DFT results

DFT (r2SCAN) predicts that tetragonal Zr3Cd [P4/mmm] has a ΔH_f of -0.09 eV atom⁻¹. DFT (r2SCAN) predicts that hexagonal Li2NiN [P6/mmm] has a ΔH_f of -0.38 eV atom⁻¹. rev-vdW-DF2 predicts that orthorhombic Li13Cu4Cl9 [Cmmm] has a ΔH_f of -1.35 eV atom⁻¹. DFT (r2SCAN) gives AgC2O2 [C2/m] a ΔH_f of -0.40 eV atom⁻¹. r2SCAN+rVV10 gives tetragonal Cd2GeSe4 [I-4] a ΔH_f of -0.55 eV atom⁻¹. r2SCAN+rVV10 gives rhombohedral In3Sn4P3S4 [R3m] a ΔH_f of -0.38 eV atom⁻¹. r2SCAN+rVV10 gives Li3BaCu2Si2 [R-3m] a ΔH_f of -0.28 eV atom⁻¹. DFT (r2SCAN) predicts that triclinic CdVO2(PO4) [P1] has a ΔH_f of -2.16 eV atom⁻¹.